compound  space group  case  functional  remark  result
β-Si₃N₄  P6₃/m  (V_Si + V_N) complex, charge state +1, S = 1, N site with 3 Si neighbors at 1.73 Å on average, approximate C1 symmetry  r2SCAN on HSE06 geometries  -  net unpaired spin on all nitrogen atoms combined 1.97 electrons; net unpaired spin on all silicon atoms combined 0.03 electrons
sinoite (Si₂N₂O)  -  Sb_Si center, spin-1/2 center with charge 0 and roughly C1 symmetry  r2SCAN on HSE06 geometries  -  net unpaired spin on all nitrogen atoms combined 0.35 electrons; net unpaired spin on all oxygen atoms combined 0.25 electrons; net unpaired spin on all antimony atoms combined 0.38 electrons; net unpaired spin on all silicon atoms combined 0.02 electrons
wurtzite ZnO  P63mc  N on O's site next to a vacancy of Zn, charge 0, spin 1/2, about C1 symmetry  PBEsol on HSE06 geometries  this charge is never the stable one  net unpaired spin on all nitrogen atoms combined 0.63 electrons; net unpaired spin on all oxygen atoms combined 0.30 electrons; net unpaired spin on all zinc atoms combined 0.07 electrons
diamond cubic Si  Fd3̄m  Nᵢ center, q = 0, S = 1/2, approximate Cs symmetry  r2SCAN on HSE06 geometries  -  net unpaired spin on all nitrogen atoms combined 0.02 electrons; net unpaired spin on all silicon atoms combined 0.98 electrons